Calculated properties

- glassy Hf–Si–O (16.7 at.% Hf, 16.7 at.% Si and 66.7 at.% O), sulfur dopant on an oxygen site (S_O), mean across sites: hybrid DFT (HSE06) (remark: this method missed its lab check; a learned potential made the glass; only 2 of 6 sites gave a value) vertical defect level above E_v, charge state +1 to +2 -0.51 eV, +1 → +2 charge transition level below the conduction band bottom, atoms fixed in the relaxed structure of charge state +1 6.39 eV
- glassy La–Al–O (20 at.% La, 20 at.% Al and 60 at.% O), tellurium dopant on an aluminum site (Te_Al), mean across sites: hybrid DFT (HSE06) (remark: this method missed its lab check; a learned potential made the glass) vertical defect level above E_v, charge state +3 to +2 4.10 eV, +3 → +2 charge transition level below the conduction band bottom, atoms fixed in the relaxed structure of charge state +3 1.18 eV, vertical defect level above E_v, charge state +2 to +1 2.81 eV, +2 → +1 charge transition level below the conduction band bottom, atoms fixed in the relaxed structure of charge state +2 2.46 eV, vertical defect level above E_v, charge state 0 to +1 1.23 eV, 0 → +1 charge transition level below the conduction band bottom, atoms fixed in the relaxed structure of charge state 0 4.04 eV
- glassy Al–O (40 at.% Al and 60 at.% O), carbon interstitial defect (C_i), mean across sites: hybrid DFT (HSE06) (remark: this method missed its lab check; a learned potential made the glass; often inside a band) vertical defect level above E_v, charge state 0 to -1 5.79 eV, 0 → -1 charge transition level below the conduction band bottom, atoms fixed in the relaxed structure of charge state 0 -0.32 eV, vertical defect level above E_v, charge state -1 to -2 6.27 eV, -1 → -2 charge transition level below the conduction band bottom, atoms fixed in the relaxed structure of charge state -1 -0.78 eV
- glassy Zr–O (33.3 at.% Zr and 66.7 at.% O), calcium dopant on a zirconium site (Ca_Zr), mean across sites: hybrid DFT (HSE06) (remark: this method missed its lab check; a learned potential made the glass; only 1 of 6 sites gave a value) vertical defect level above E_v, charge state -2 to -1 0.11 eV, -2 → -1 charge transition level below the conduction band bottom, atoms fixed in the relaxed structure of charge state -2 5.12 eV